## tetragonal rutile SnO₂, complex of antimony substituting for tin and nitrogen substituting for oxygen (Sb_Sn–N_O), charge +1, spin 1/2, about Cs symmetry, nucleus: Sn with 6 O at 2.05 to 2.09 Å, 4.71 Å from the atom with the most spin
HSE06 results
remark: the isotropic part lacks core polarization
isotropic ¹¹⁹Sn hyperfine coupling a: 17.2 MHz
axial ¹¹⁹Sn hyperfine coupling b (A∥ = a + 2b): 0.63 MHz